[r²SCAN+rVV10//rev-vdW-DF2] the reaction PtCl2(CO)2* → PtCl(CO)2* + Cl* on Si-terminated PtSi(011) (axes b < a < c) precovered with 5.7 I per nm², 1.58 nm² cell (remark: the same calculation in rev-vdW-DF2 missed its lab check on clean surfaces' barriers; the barrier may be far too high, as the top wasn't joined to the reactant; any barrier to entering the layer is left out; no saddle, as the path falls straight to the products): energy of the proposed path's top relative to the gas-phase reactant = 0.08 eV
[RPBE//rev-vdW-DF2] the reaction MoO2Cl2* → MoOCl2* + O* on Mo(321) precovered with 12.6 NH per nm², 1.11 nm² cell (remark: the barrier may be far too high, as the path may not begin at the reactant's lowest pose; the layer rearranges into a higher form than its reference, and a lower one may exist; the barrier may be far too high, as the top wasn't joined to the reactant; no saddle, as the path falls straight to the products): energy of the proposed path's top relative to the gas-phase reactant = -1.13 eV
[r²SCAN+rVV10//rev-vdW-DF2] elementary step RuO4(ads) → RuO3(ads) + O(ads) on CsCl-structured RuSi(110) terminated by both Ru and Si, at CH3 precoverage of 7.2 nm⁻², surface cell area 0.97 nm² (remark: the same calculation in rev-vdW-DF2 missed its lab check on clean surfaces' barriers; the surface itself rearranges; no saddle, and the path may rise further): energy of the proposed path's top relative to the gas-phase reactant = -4.85 eV
[RPBE//rev-vdW-DF2] elementary step Ru(CH2CHCHCH2)(CO)3* → Ru(CO)3* + CH2CHCHCH2* on Ru(0001) at an H precoverage of 10.1 nm⁻², surface cell area 1.59 nm² (remark: the barrier may be too high, as the path starts above the reactants' lowest state; the search may have missed a lower arrangement of the layer; no saddle was found on the path): energy of the proposed path's top relative to the gas-phase reactant = -0.16 eV, energy of the proposed path's top less that on the clean surface, both relative to the gas = 1.15 eV
[optB88-vdW//rev-vdW-DF2] the reaction SiH3Cl* → SiH2Cl* + H* on Si-terminated C54-TiSi2(111) precovered with 3.7 N(CH3)2 per nm², 1.36 nm² cell (remark: the same calculation in rev-vdW-DF2 missed its lab check on clean surfaces' barriers; any barrier to entering the layer is left out; no saddle, as the path falls straight to the products): energy of the proposed path's top relative to the gas-phase reactant = -0.18 eV
[optB88-vdW//rev-vdW-DF2] the reaction Al(C2H5)3* → Al(C2H5)2* + C2H5* on Al/Ir-terminated IrAl(110) precovered with 3.9 Al per nm², 1.02 nm² cell (remark: the same calculation in rev-vdW-DF2 missed its lab check on clean surfaces' barriers; no saddle was found on the path; a reactant or product has no intact minimum): energy of the proposed path's top relative to the gas-phase reactant = -1.87 eV
[optB88-vdW//rev-vdW-DF2] surface reaction Zn(C2H5)2_ads → Zn(C2H5)_ads + C2H5_ads over Co(0001) (remark: the same calculation in rev-vdW-DF2 missed its lab check; it probably has a faster way to split; no saddle, as the path falls straight to the products; a reactant or product has no intact minimum): energy of the proposed path's top relative to the gas-phase reactant = -0.80 eV
[RPBE//rev-vdW-DF2] bond scission in Al(C2H5)3* to give Al(C2H5)2* and C2H5* on Al-terminated Al3Ti(110) with a pre-existing Ti adlayer of 17.9 atoms per nm², surface cell area 1.4 nm² (remark: the program warned about an electronic state; no saddle, and the path may rise further): energy of the proposed path's top relative to the gas-phase reactant = -1.78 eV
[RPBE//rev-vdW-DF2] reaction Br2* → 2 Br* on Mo/Si-terminated tetragonal MoSi2(110) (remark: no saddle, as the path falls straight to the products; a reactant or product has no intact minimum): energy of the proposed path's top relative to the gas-phase reactant = -1.07 eV
[RPBE//rev-vdW-DF2] the reaction Si2H6* → 2 SiH3* on Si-terminated CoSi2(111) precovered with 6.3 CH2CHCH2 per nm², 1.12 nm² cell (remark: the surface itself rearranges; the search may have missed a lower arrangement of the layer; no saddle, and the path may rise further): energy of the proposed path's top relative to the gas-phase reactant = 3.12 eV
[rev-vdW-DF2] the reaction Ir(CH2CHCH2)(CO)3* → Ir(CO)3* + CH2CHCH2* on Ir(111) precovered with 5.6 NH per nm², 1.61 nm² cell (remark: this method missed its lab check on clean surfaces' barriers; the layer has a lower arrangement that the search missed; the barrier may be far too high, as the path may not begin at the reactant's lowest pose; the layer rearranges into a higher form than its reference, and a lower one may exist; the search may have missed a lower arrangement of the layer; the barrier may be far too high, as the top wasn't joined to the reactant; no saddle, as the path falls straight to the products): energy of the proposed path's top relative to the gas-phase reactant = -1.87 eV
[r²SCAN+rVV10//rev-vdW-DF2] elementary step SiI3CH3* → SiI2CH3* + I* on the Si-terminated (210) surface of HfSi (cell with b < c < a) (remark: the same calculation in rev-vdW-DF2 missed its lab check; it probably has a faster way to split; no saddle was found on the path; the top lies below the separated reactants or products): energy of the proposed path's top relative to the gas-phase reactant = -2.41 eV